Calculated properties

r2SCAN meta-GGA gives B33 nitinol [Cmcm, No. 63] a mean Bader atomic volume of titanium of 10.2 Å³ and a mean Bader atomic volume of nickel of 16.8 Å³.

r2SCAN meta-GGA gives rhombohedral Ag3Bi3NpS8 [R-3m, No. 166] a mean Bader atomic volume of silver of 18.9 Å³, a mean Bader atomic volume of bismuth of 21.9 Å³, a mean Bader atomic volume of neptunium of 18.9 Å³ and a mean Bader atomic volume of sulfur of 26.2 Å³.

r2SCAN meta-GGA gives orthorhombic NbVAu [Fmm2, No. 42] a mean Bader atomic volume of niobium of 16.5 Å³, a mean Bader atomic volume of vanadium of 12.7 Å³ and a mean Bader atomic volume of gold of 19.8 Å³.

r²SCAN+rVV10 predicts that monoclinic TlIn3Br8 [C2/m, No. 12] has a mean Bader atomic volume of thallium of 34.4 Å³, a mean Bader atomic volume of indium of 23.6 Å³ and a mean Bader atomic volume of bromine of 39.3 Å³.

r2SCAN meta-GGA predicts that monoclinic Nb2RuPd6 [C2/m, No. 12] has a mean Bader atomic volume of niobium of 12.8 Å³, a mean Bader atomic volume of ruthenium of 15.6 Å³ and a mean Bader atomic volume of palladium of 16.0 Å³.

r2SCAN meta-GGA predicts that cubic HfCo4Ag [F-43m, No. 216] has a mean Bader atomic volume of hafnium of 13.1 Å³, a mean Bader atomic volume of cobalt of 12.5 Å³ and a mean Bader atomic volume of silver of 16.6 Å³.

r²SCAN+rVV10 predicts that monoclinic C9H8AgN5O3S2 [P2_1, No. 4] has a mean Bader atomic volume of silver of 19.9 Å³, a mean Bader atomic volume of carbon of 9.1 Å³, a mean Bader atomic volume of oxygen of 15.7 Å³, a mean Bader atomic volume of nitrogen of 12.2 Å³, a mean Bader atomic volume of hydrogen of 5.6 Å³ and a mean Bader atomic volume of sulfur of 21.2 Å³.

r2SCAN meta-GGA gives CuZn15 [P-6m2] a mean Bader atomic volume of copper of 13.5 Å³ and a mean Bader atomic volume of zinc of 13.8 Å³.

r2SCAN meta-GGA predicts that orthorhombic SrPtZn2 [Pnma, No. 62] has a mean Bader atomic volume of strontium of 19.0 Å³, a mean Bader atomic volume of platinum of 27.2 Å³ and a mean Bader atomic volume of zinc of 17.7 Å³.

r2SCAN meta-GGA gives orthorhombic TlBeB3O6 [Pna2_1, No. 33] a mean Bader atomic volume of thallium of 31.0 Å³, a mean Bader atomic volume of beryllium of 1.4 Å³, a mean Bader atomic volume of boron of 1.6 Å³ and a mean Bader atomic volume of oxygen of 16.0 Å³.

r²SCAN+rVV10 gives monoclinic SrBiAuTe3 [P2_1/m, No. 11] a mean Bader atomic volume of strontium of 20.4 Å³, a mean Bader atomic volume of bismuth of 25.5 Å³, a mean Bader atomic volume of gold of 23.8 Å³ and a mean Bader atomic volume of tellurium of 40.8 Å³.

r2SCAN meta-GGA predicts that Y2ScIn3 [P4/mmm] has a mean Bader atomic volume of yttrium of 18.6 Å³, a mean Bader atomic volume of scandium of 13.7 Å³ and a mean Bader atomic volume of indium of 33.2 Å³.

r2SCAN meta-GGA gives rhombohedral Ga2(SeO4)3 (gallium selenate) [R-3, No. 148] a mean Bader atomic volume of gallium of 6.8 Å³, a mean Bader atomic volume of selenium of 8.0 Å³ and a mean Bader atomic volume of oxygen of 15.4 Å³.

r2SCAN meta-GGA predicts that monoclinic Rb5ThO5 [C2/m, No. 12] has a mean Bader atomic volume of rubidium of 26.4 Å³, a mean Bader atomic volume of thorium of 19.3 Å³ and a mean Bader atomic volume of oxygen of 18.3 Å³.

r2SCAN meta-GGA gives Y2AuGa [Amm2] a mean Bader atomic volume of yttrium of 16.9 Å³, a mean Bader atomic volume of gold of 32.9 Å³ and a mean Bader atomic volume of gallium of 28.7 Å³.

r²SCAN+rVV10 predicts that Sr5Ca5Bi6 [Amm2] has a mean Bader atomic volume of strontium of 24.0 Å³, a mean Bader atomic volume of calcium of 16.8 Å³ and a mean Bader atomic volume of bismuth of 56.0 Å³.

r2SCAN meta-GGA gives trigonal La2Pd6Ga [P-3m1, No. 164] a mean Bader atomic volume of lanthanum of 20.2 Å³, a mean Bader atomic volume of palladium of 19.6 Å³ and a mean Bader atomic volume of gallium of 13.6 Å³.

r2SCAN meta-GGA gives Sr3Cu2In7 [R-3m] a mean Bader atomic volume of strontium of 21.5 Å³, a mean Bader atomic volume of copper of 18.4 Å³ and a mean Bader atomic volume of indium of 29.2 Å³.

r²SCAN+rVV10 predicts that monoclinic CsAgCl4 [C2/c, No. 15] has a mean Bader atomic volume of cesium of 36.0 Å³, a mean Bader atomic volume of silver of 16.5 Å³ and a mean Bader atomic volume of chlorine of 30.7 Å³.

r2SCAN meta-GGA predicts that rhombohedral CaNi12P6 [R-3m, No. 166] has a mean Bader atomic volume of calcium of 14.8 Å³, a mean Bader atomic volume of nickel of 11.5 Å³ and a mean Bader atomic volume of phosphorus of 14.3 Å³.

r2SCAN meta-GGA predicts that TlIn2IO8 [Cmmm] has a mean Bader atomic volume of thallium of 16.0 Å³, a mean Bader atomic volume of indium of 11.8 Å³, a mean Bader atomic volume of iodine of 8.4 Å³ and a mean Bader atomic volume of oxygen of 13.3 Å³.

r²SCAN+rVV10 gives monoclinic C4H8CdO6 [P2_1/c, No. 14] a mean Bader atomic volume of cadmium of 14.8 Å³, a mean Bader atomic volume of hydrogen of 3.6 Å³, a mean Bader atomic volume of carbon of 6.4 Å³ and a mean Bader atomic volume of oxygen of 16.2 Å³.

r2SCAN meta-GGA predicts that BaCuTiS3 [Cmcm] has a mean Bader atomic volume of barium of 24.9 Å³, a mean Bader atomic volume of copper of 12.0 Å³, a mean Bader atomic volume of titanium of 10.4 Å³ and a mean Bader atomic volume of sulfur of 25.3 Å³.

r²SCAN+rVV10 predicts that La3SI7 [P3m1] has a mean Bader atomic volume of lanthanum of 23.0 Å³, a mean Bader atomic volume of sulfur of 39.2 Å³ and a mean Bader atomic volume of iodine of 53.5 Å³.

r2SCAN meta-GGA gives LaY3P4 [Cmmm] a mean Bader atomic volume of lanthanum of 21.1 Å³, a mean Bader atomic volume of yttrium of 15.4 Å³ and a mean Bader atomic volume of phosphorus of 31.6 Å³.

r2SCAN meta-GGA gives hexagonal Cu2Au7 [P-62m, No. 189] a mean Bader atomic volume of copper of 11.8 Å³ and a mean Bader atomic volume of gold of 17.7 Å³.

r2SCAN meta-GGA gives orthorhombic CaMg14Cu [Amm2, No. 38] a mean Bader atomic volume of calcium of 15.5 Å³, a mean Bader atomic volume of magnesium of 21.1 Å³ and a mean Bader atomic volume of copper of 43.3 Å³.

r2SCAN meta-GGA predicts that Nb6Mo5Co [Immm] has a mean Bader atomic volume of niobium of 15.0 Å³, a mean Bader atomic volume of molybdenum of 18.2 Å³ and a mean Bader atomic volume of cobalt of 15.4 Å³.

r2SCAN meta-GGA predicts that Mg8NiSn2 [Immm] has a mean Bader atomic volume of magnesium of 8.3 Å³, a mean Bader atomic volume of nickel of 57.3 Å³ and a mean Bader atomic volume of tin of 54.4 Å³.

r²SCAN+U predicts that monoclinic UNpO5 [C2/c, No. 15] has a mean Bader atomic volume of uranium of 16.0 Å³, a mean Bader atomic volume of neptunium of 15.7 Å³ and a mean Bader atomic volume of oxygen of 16.2 Å³.

r²SCAN+U gives triclinic CoP3O9 [P-1, No. 2] a mean Bader atomic volume of cobalt of 7.7 Å³, a mean Bader atomic volume of phosphorus of 2.9 Å³ and a mean Bader atomic volume of oxygen of 16.0 Å³.

r2SCAN meta-GGA gives rhombohedral BaNbF6 [R-3m, No. 166] a mean Bader atomic volume of barium of 26.7 Å³, a mean Bader atomic volume of niobium of 10.6 Å³ and a mean Bader atomic volume of fluorine of 17.6 Å³.